Calculated properties

formula; symmetry; system; functional; remark; result
MoNi2Si3; No. 26; neutral Ni-on-Si antisite (9-fold site), 24-atom cell, from the pure elements; r2SCAN; -; E_form 2.48 eV
YF3; No. 165; (0001) face, 10.4 Å film; HISS+SOC; -; theoretical direct gap Eg,dir 10.31 eV
PtPd9Bi2; No. 123; neutral vacant Bi site, 24-atom cell, from the pure elements; HSE06; doubtful: it includes the strain energy of another functional's geometry; E_form 3.33 eV
Au8Sn2SiGeSb4; No. 12; -; PET-OMAD-S (machine-learned potential); doubtful: it relaxed to a cell whose proportions differ from the given one's by over 8%; maximum zone-centre phonon frequency ω_max of the modelled cell 259.1 1/cm
HfPdCu; No. 129; Co substituting for Pd, 1 in 8; r2SCAN+rVV10; -; substitution energy E_sub 1.37 eV
Hf5Te4; I4/m; Br substituting for Te, 1 in 12; AM05; doubtful: it includes the strain energy of another functional's geometry; substitution energy E_sub 0.84 eV
ScCl; No. 166; two-dimensional structure, 3 layers; r2SCAN+D3(BJ); -; vacuum work function 4.43 eV
Co4ZnGa3; No. 166; -; PET-OMat-S (machine-learned potential); -; "polycrystalline shear modulus in the Voigt-Reuss-Hill approximation 80.05 GPa; aggregate Young's modulus Y (VRH) 207.8 GPa; elastic constant C11 299.4 GPa; elastic constant C12 118.9 GPa; elastic constant C13 96.73 GPa; elastic constant C33 321.4 GPa"